DFT results

compound & space group & case & functional & density of states N(E) averaged over approximately E$_F$ ± 0.4 eV [states/eV per atom] \\
\hline
Al$_3$Ag & Cmmm, orthorhombic & neutral missing aluminum atom (next to 2 Ag and 10 Al), cell size N$_{atoms}$ = 32 & SCAN & 0.352 \\
Al$_2$Zn & P$\bar{3}$m1, trigonal & -3% biaxial epitaxial strain on (0001), i.e. {111} referred to the cubic parent cell & SCAN & 0.336 \\